Simulation summary

* Ga2S2Te [I41md, tetragonal]: r2SCAN meta-GGA formation energy -0.70 eV/atom
* IrCoNi2Al4 [R-3m], Pd substituting for Ir, 1 in 4: HSEsol density of states within about 0.4 eV of the Fermi level 0.215 states/eV per atom, spin polarisation near the Fermi level 10.66 %, net spin moment of the cell 9.407 μB, largest spin moment on one atom 1.535 μB
* TaMo15 [Pm-3m], neutral H interstitial, 32-atom cell, Ta-rich: HSE06 hybrid DFT (remark: doubtful: it includes the strain energy of another functional's geometry) formation energy 0.40 eV
* ordered ZrS1.75Se0.25 [Cm, monoclinic], 2D sheet, 1 layer: rVV10 formation energy -1.56 eV/atom
* Ti2W3 [R-3m, rhombohedral]: r2SCAN meta-GGA formation energy -0.05 eV/atom
* NbIr3 [P63/mmc, hexagonal]: DFT-LDA (remark: doubtful: it includes the strain energy of another functional's geometry) formation energy -0.64 eV/atom
* Co3SiGe3 [Cm, monoclinic]: r2SCAN meta-GGA formation energy -0.05 eV/atom
* Co2Ga2Sn [P-3m1, trigonal], neutral cobalt monovacancy, 30-atom cell: HSE06 hybrid DFT density of states within about 0.4 eV of the Fermi level 0.429 states/eV per atom
* Ag2GeS2Se [Cmc21, orthorhombic], (1 0 0) face, 17.7 Å film: HSE06 hybrid DFT ionization energy 6.08 eV
* BaPt2InSn [P21/m], (010) surface, 7.0 Å film: r2SCAN+SOC (remark: doubtful: it includes the strain energy of another functional's geometry) surface energy 0.82 J/m2
* ScZrBi [I4/mmm, tetragonal], substitutional hafnium on the zirconium site, 1 in 10: optB88-vdW (remark: doubtful: it includes the strain energy of another functional's geometry) substitution energy 0.35 eV
* discandium carbide [P-3m1, trigonal], substitutional niobium on the scandium site, 1 in 18: HSE06 hybrid DFT density of states within about 0.4 eV of the Fermi level 0.576 states/eV per atom
* CmAs [Fm-3m, cubic], (0 0 1) face, 11.6 Å film: optB86b-vdW+SOC net magnetic moment 3.29 μB/atom
* CaNb2Ru3 [P4/mmm, tetragonal], substitutional molybdenum on the niobium site, 1 in 8: OFR2 density of states within about 0.4 eV of the Fermi level 0.843 states/eV per atom
* Pt2PdZn4 [I4/mmm, tetragonal], neutral palladium monovacancy, 28-atom cell: DFT (PBEsol) density of states within about 0.4 eV of the Fermi level 0.269 states/eV per atom
* ScCoBN [P4/nmm, tetragonal], substitutional indium on the scandium site, 1 in 8: optB86b-vdW density of states within about 0.4 eV of the Fermi level 0.331 states/eV per atom
* La5FeAg2 [Pbam, orthorhombic], (1 0 0) face, 9.1 Å film: HISS (remark: doubtful: it includes the strain energy of another functional's geometry) surface energy 0.58 J/m2
* wurtzite CdS [P63mc], Hg substituting for Cd, 1 in 18: DD-RSH-CAM computed widest gap near the Fermi level 2.684 eV, computed gap between filled and empty levels 2.684 eV; vs experiment: undoped CdS (P63mc): band gap = 2.45 eV (298 K)
* MnNiZn6 [P4/mmm, tetragonal]: r2SCAN meta-GGA density of states within about 0.4 eV of the Fermi level 0.327 states/eV per atom, spin polarisation near the Fermi level -8.20 %, largest spin moment on one atom 3.612 μB
* U2Ni2Sn [P4/mbm, tetragonal], (1 0 0) face, 10.0 Å film: DFT (PBEsol) mean distance to the nearest neighbour 2.558 Å, distance between the film's outermost nuclei 8.039 Å, shortest distance between two atoms 2.491 Å
* Zn2CdInGa2 [P4mm, tetragonal]: HSE06 hybrid DFT computed band gap 0.00 eV
* NaIrS2 [P-3m1, trigonal], (11-20) face, 7.3 Å film: r2SCAN meta-GGA ionization energy 4.62 eV
* TaSiC2 [Cm, monoclinic]: HSE06 hybrid DFT density of states within about 0.4 eV of the Fermi level 0.250 states/eV per atom
* ordered W0.75Mo0.25Ge0.5Si1.5 [C2/m, monoclinic], substitutional gallium on the silicon site (next to 3 Mo, 5 Si and 2 W), 1 in 18: HSE06 hybrid DFT density of states within about 0.4 eV of the Fermi level 0.138 states/eV per atom